[HSE06 (partly with r²SCAN force constants) + T-matrix and Boltzmann transport] cubic BN, Si interstitial defect, with 1 × 10²⁰ cm⁻³ of charge-neutral defects (remark: the same calculation in r2SCAN missed its lab check; from a small supercell, whose images affect the defect strongly): average defect scattering rate of 3 THz phonons from the force-constant difference alone = 7.3 ns⁻¹, average defect scattering rate of 4 THz phonons from the force-constant difference alone = 44 ns⁻¹, average defect scattering rate of 6 THz phonons from the force-constant difference alone = 430 ns⁻¹, average defect scattering rate of 8 THz phonons from the force-constant difference alone = 130 ns⁻¹, average defect scattering rate of 12 THz phonons from the force-constant difference alone = 150 ns⁻¹, average defect scattering rate of 16 THz phonons from the force-constant difference alone = 190 ns⁻¹
[r²SCAN + T-matrix and Boltzmann transport] diamond cubic Si (Fd-3m), Mg interstitial defect, 1×10²⁰ cm⁻³ of defects in the +2 charge state, neglecting phonon-carrier scattering (remark: this method missed its lab check on dopants that give free carriers): average defect scattering rate of 1 THz phonons from the force-constant difference alone = 0.012 ns⁻¹, average defect scattering rate of 1.5 THz phonons from the force-constant difference alone = 0.069 ns⁻¹, average defect scattering rate of 2 THz phonons from the force-constant difference alone = 0.25 ns⁻¹, average defect scattering rate of 3 THz phonons from the force-constant difference alone = 2.5 ns⁻¹, average defect scattering rate of 4 THz phonons from the force-constant difference alone = 31 ns⁻¹, average defect scattering rate of 6 THz phonons from the force-constant difference alone = 94 ns⁻¹
[r²SCAN + T-matrix and Boltzmann transport] tetragonal GeO2, Al atom occupying a Ge lattice site, 1×10²⁰ cm⁻³ of defects in the -1 charge state, neglecting phonon-carrier scattering (remark: this method missed its lab check on dopants that give free carriers; the defect's scattering is probably a little low): average defect scattering rate of 1.5 THz phonons from the force-constant difference alone = 0.029 ns⁻¹, average defect scattering rate of 2 THz phonons from the force-constant difference alone = 0.081 ns⁻¹, average defect scattering rate of 3 THz phonons from the force-constant difference alone = 0.49 ns⁻¹, average defect scattering rate of 4 THz phonons from the force-constant difference alone = 2.4 ns⁻¹, average defect scattering rate of 6 THz phonons from the force-constant difference alone = 13 ns⁻¹, average defect scattering rate of 8 THz phonons from the force-constant difference alone = 20 ns⁻¹
[r²SCAN + T-matrix and Boltzmann transport] 4H-SiC (P63mc), interstitial P, 4H polytype, charge +1, no free-carrier scattering, 1e20 defects/cm³ (remark: this method missed its lab check on dopants that give free carriers; the defect's scattering is probably a little low): average defect scattering rate of 2 THz phonons from the force-constant difference alone = 0.86 ns⁻¹, average defect scattering rate of 3 THz phonons from the force-constant difference alone = 5.7 ns⁻¹, average defect scattering rate of 4 THz phonons from the force-constant difference alone = 26 ns⁻¹, average defect scattering rate of 6 THz phonons from the force-constant difference alone = 190 ns⁻¹, average defect scattering rate of 8 THz phonons from the force-constant difference alone = 180 ns⁻¹, average defect scattering rate of 12 THz phonons from the force-constant difference alone = 150 ns⁻¹
[HSE06 (partly with r²SCAN force constants) + T-matrix and Boltzmann transport] ZnInGaO4 (R3m), Co on In's site, ordered model, neutral, 1e20 defects/cm³ (remark: the same calculation in r2SCAN missed its lab check; the real, disordered material conducts heat much less well): average defect scattering rate of 0.5 THz phonons from the force-constant difference alone = 0.0047 ns⁻¹, average defect scattering rate of 1 THz phonons from the force-constant difference alone = 0.072 ns⁻¹, average defect scattering rate of 1.5 THz phonons from the force-constant difference alone = 0.36 ns⁻¹, average defect scattering rate of 2 THz phonons from the force-constant difference alone = 1.1 ns⁻¹, average defect scattering rate of 3 THz phonons from the force-constant difference alone = 31 ns⁻¹, average defect scattering rate of 4 THz phonons from the force-constant difference alone = 28 ns⁻¹
[PBEsol (partly with r²SCAN force constants) + T-matrix and Boltzmann transport] diamond-cubic Ge (Fd-3m), Si on Ge's site, neutral, 1e20 defects/cm³ (remark: the same calculation in r2SCAN missed its lab check; the host's gap nearly or wholly closes in this functional): average defect scattering rate of 0.5 THz phonons from the force-constant difference alone = 0.00030 ns⁻¹, average defect scattering rate of 1 THz phonons from the force-constant difference alone = 0.0062 ns⁻¹, average defect scattering rate of 1.5 THz phonons from the force-constant difference alone = 0.077 ns⁻¹, average defect scattering rate of 2 THz phonons from the force-constant difference alone = 1.4 ns⁻¹, average defect scattering rate of 3 THz phonons from the force-constant difference alone = 4.5 ns⁻¹, average defect scattering rate of 4 THz phonons from the force-constant difference alone = 0.029 ns⁻¹
[r²SCAN + T-matrix and Boltzmann transport] ZB InP, Au atom occupying an In lattice site, neutral defect with 2 unpaired electrons, concentration 1 × 10²⁰ cm⁻³ (remark: this method missed its lab check; leaves out scattering by the defect's spin or reorientation; sensitive to a small gap between the defect's levels): average defect scattering rate of 0.5 THz phonons from the force-constant difference alone = 4.1 ns⁻¹, average defect scattering rate of 1 THz phonons from the force-constant difference alone = 360 ns⁻¹, average defect scattering rate of 1.5 THz phonons from the force-constant difference alone = 63 ns⁻¹, average defect scattering rate of 2 THz phonons from the force-constant difference alone = 57 ns⁻¹, average defect scattering rate of 3 THz phonons from the force-constant difference alone = 33 ns⁻¹
[r²SCAN + T-matrix and Boltzmann transport] α-Al2O3 (R-3c), V on Al's site, charge -1, 3 unpaired electrons, no free-carrier scattering, 1e20 defects/cm³ (remark: this method missed its lab check on dopants that give free carriers; the defect's scattering is probably a little low; leaves out scattering by the defect's spin or reorientation): average defect scattering rate of 2 THz phonons from the force-constant difference alone = 0.17 ns⁻¹, average defect scattering rate of 3 THz phonons from the force-constant difference alone = 0.91 ns⁻¹, average defect scattering rate of 4 THz phonons from the force-constant difference alone = 3.0 ns⁻¹, average defect scattering rate of 6 THz phonons from the force-constant difference alone = 19 ns⁻¹, average defect scattering rate of 8 THz phonons from the force-constant difference alone = 45 ns⁻¹, average defect scattering rate of 12 THz phonons from the force-constant difference alone = 93 ns⁻¹
[r²SCAN + T-matrix and Boltzmann transport] periclase (MgO), P atom occupying a Mg lattice site, 1×10²⁰ cm⁻³ of defects in the +1 charge state, neglecting phonon-carrier scattering (remark: this method missed its lab check on dopants that give free carriers; the defect's scattering is probably a little low): average defect scattering rate of 2 THz phonons from the force-constant difference alone = 0.74 ns⁻¹, average defect scattering rate of 3 THz phonons from the force-constant difference alone = 3.7 ns⁻¹, average defect scattering rate of 4 THz phonons from the force-constant difference alone = 12 ns⁻¹, average defect scattering rate of 6 THz phonons from the force-constant difference alone = 98 ns⁻¹, average defect scattering rate of 8 THz phonons from the force-constant difference alone = 150 ns⁻¹, average defect scattering rate of 12 THz phonons from the force-constant difference alone = 180 ns⁻¹
[PBEsol (partly with r²SCAN force constants) + T-matrix and Boltzmann transport] beta-Ga2O3 (C2/m), C on Ga's site, tetrahedral Ga site, charge +1, C relaxed off the site, no free-carrier scattering, 1e20 defects/cm³ (remark: the same calculation in r2SCAN missed its lab check on dopants that give free carriers; the defect's scattering is probably a little low): average defect scattering rate of 1.5 THz phonons from the force-constant difference alone = 3.7 ns⁻¹, average defect scattering rate of 2 THz phonons from the force-constant difference alone = 12 ns⁻¹, average defect scattering rate of 3 THz phonons from the force-constant difference alone = 79 ns⁻¹, average defect scattering rate of 4 THz phonons from the force-constant difference alone = 93 ns⁻¹, average defect scattering rate of 6 THz phonons from the force-constant difference alone = 140 ns⁻¹
[HSE06 (partly with r²SCAN force constants) + T-matrix and Boltzmann transport] bixbyite In2O3 (Ia-3), Au atom occupying an In lattice site, In site with S6 symmetry, charge state +2, free-carrier scattering neglected, defect concentration 1 × 10²⁰ cm⁻³ (remark: the same calculation in r2SCAN missed its lab check on dopants that give free carriers; the defect's scattering is probably a little low): average defect scattering rate of 0.5 THz phonons from the force-constant difference alone = 0.030 ns⁻¹, average defect scattering rate of 1 THz phonons from the force-constant difference alone = 0.41 ns⁻¹, average defect scattering rate of 1.5 THz phonons from the force-constant difference alone = 1.9 ns⁻¹, average defect scattering rate of 2 THz phonons from the force-constant difference alone = 5.7 ns⁻¹, average defect scattering rate of 3 THz phonons from the force-constant difference alone = 28 ns⁻¹, average defect scattering rate of 4 THz phonons from the force-constant difference alone = 54 ns⁻¹
[HSE06 (partly with r²SCAN force constants) + T-matrix and Boltzmann transport] monoclinic HfO2 (P21/c), Ti atom occupying a Hf lattice site, with 1 × 10²⁰ cm⁻³ of charge-neutral defects (remark: the same calculation in r2SCAN missed its lab check; the host's anharmonic force constants fit less well than usual): average defect scattering rate of 1.5 THz phonons from the force-constant difference alone = 1.3 ns⁻¹, average defect scattering rate of 2 THz phonons from the force-constant difference alone = 8.7 ns⁻¹, average defect scattering rate of 3 THz phonons from the force-constant difference alone = 46 ns⁻¹, average defect scattering rate of 4 THz phonons from the force-constant difference alone = 34 ns⁻¹, average defect scattering rate of 6 THz phonons from the force-constant difference alone = 36 ns⁻¹, average defect scattering rate of 8 THz phonons from the force-constant difference alone = 53 ns⁻¹